Computed values

CaPd3B (R3m, #160) by r2SCAN → D_calc 7.90 g/cc, energy above the convex hull of competing phases 85 meV/atom, atomisation energy per atom 4.68 eV/atom, density of states at the Fermi energy 0.47 per eV per atom
ReIrB4 (Pmma, #51) by r2SCAN → D_calc 12.73 g/cc, atomisation energy per atom 6.84 eV/atom, density of states at the Fermi energy 0.271 per eV per atom
SrLaZnTl (P4/nmm, #129) by r2SCAN → D_calc 6.75 g/cc, energy above the convex hull of competing phases 43 meV/atom, atomisation energy per atom 2.72 eV/atom, density of states at the Fermi energy 0.40 per eV per atom
TlAgZn2O4 (I-42m, #121) by r2SCAN → D_calc 7.39 g/cc, energy above the convex hull of competing phases 111 meV/atom, atomisation energy per atom 3.37 eV/atom, density of states at the Fermi energy 0.03 per eV per atom
Mn4Co8Ga3Si (R-3m, #166) by r2SCAN → D_calc 8.55 g/cc, energy above the convex hull of competing phases 1 meV/atom, atomisation energy per atom 4.29 eV/atom, density of states at the Fermi energy 0.50 per eV per atom
YCuO3 (Pnma, #62) by r2SCAN+U → D_calc 6.17 g/cc, energy above the convex hull of competing phases 61 meV/atom
SrSnSb2 (I-42d, #122) by r2SCAN → D_calc 4.97 g/cc, energy above the convex hull of competing phases 146 meV/atom, atomisation energy per atom 2.99 eV/atom
InSbSe (P2/m, #10) by r2SCAN+rVV10 → D_calc 5.93 g/cc, energy above the convex hull of competing phases 31 meV/atom, atomisation energy per atom 3.14 eV/atom
Al15Si4 (I-43d, #220) by r2SCAN → D_calc 2.89 g/cc, energy above the convex hull of competing phases 188 meV/atom, atomisation energy per atom 3.63 eV/atom, density of states at the Fermi energy 0.31 per eV per atom
Ti2TeO6 (C2) by r2SCAN+rVV10 → D_calc 4.79 g/cc, energy above the convex hull of competing phases 48 meV/atom, atomisation energy per atom 5.86 eV/atom
LiNiO2 (C2/m) by r2SCAN+U → D_calc 4.85 g/cc, energy above the convex hull of competing phases 7 meV/atom; vs experiment: LiNiO2 (layered, R-3m): density 4.8 g/cm³ (theoretical (crystallographic) density)
cinnabar HgTe (P3121) by r2SCAN+rVV10 → D_calc 8.79 g/cc, energy above the convex hull of competing phases 11 meV/atom, atomisation energy per atom 1.75 eV/atom; vs experiment: HgTe (F-43m): density 8.079 g/cm³ (single crystal, 290 K), cohesive energy 1.6 eV per atom (298 K)